ZrO2 (P42/nmc), interstitial Na by DD-RSH-CAM (remark: a lower state may be missing; this method missed its lab check on levels) -> zero phonon line (hole capture at charge 0) 6.10 eV, relaxation energy (hole capture at charge 0) 0.92 eV, mean phonon energy (hole capture at charge 0) 71 meV, lower bound on the Huang Rhys factor (hole capture at charge 0) 12.9, classical barrier to nonradiative capture (hole capture at charge 0) 7.33 eV, emission peak if radiative (hole capture at charge 0) 5.19 eV
copper interstitial in amorphous ZnSnO3, q = -1, midgap Fermi level, mean over the most stable site in each supercell by PBEsol on r2SCAN geometries (remark: not checked against measurements; a learned potential made the glass; charge or spin leaves the guest in some cells) -> solution energy (against bulk Cu) 0.37 eV, solution energy (against a free Cu atom) -3.70 eV
ordered Hf0.5Zr0.5O2 (P-1, #2), Si at the Zr position, alloy with an ordered atomic arrangement by r2SCAN with HSE06 band edges (remark: the host's gap may be too narrow; the carriers probably lie mostly on the host's atoms) -> transition level above valence band (0/-1) 4.52 eV, transition level below conduction band (0/-1) 0.86 eV
dimer-reconstructed Si(100)-(2×1) surface with each dimer atom capped by one F, etch step (*Ge)SiF3 + *Ge-F → *Ge + *Ge + SiF4(g) (SiF4 leaving, with a neighbour's F; once the site has reacted with 2 F2; Ge in place of two of the site's Si neighbours), 1.18 nm² supercell by HSE06-D3(BJ)//r2SCAN+rVV10 (remark: not checked against measurements) -> reaction energy (to the adsorbed products, before desorption) -0.57 eV
Ce-substituted brookite TiO2 (2 Ce replacing Ti per 8 formula units), one quasi-random cell, stress-free, space group Pc by HSE06 on r2SCAN+rVV10 geometries (remark: not checked against measurements; the brookite cell's phonons weren't tested) -> calculated band gap 3.74 eV
alpha-Al2O3 (R-3c, #167), Ga at the Al position by DD-RSH-CAM (remark: the host's gap may be too wide) -> transition level above valence band (0/-2) 8.92 eV, transition level below conduction band (0/-2) 1.06 eV
α-quartz O2Si (P3221, #154), complex formed by B at the Si position and As at the Si position, most stable configuration of each charge state by hybrid DFT (HSE06) (remark: not checked against measurements) -> transition level above valence band (+1/0) 0.72 eV, pressure coefficient of the transition level's height above the valence band (+1/0) 64 meV/GPa, pressure coefficient of the transition level's depth below the conduction band (+1/0) 41 meV/GPa
surface reaction CH2CNCH2_ads → CH2NC_ads + CH2_ads on CoSi2(111), Si termination by RPBE//rev-vdW-DF2 -> activation barrier from the adsorbed reactant 0.63 eV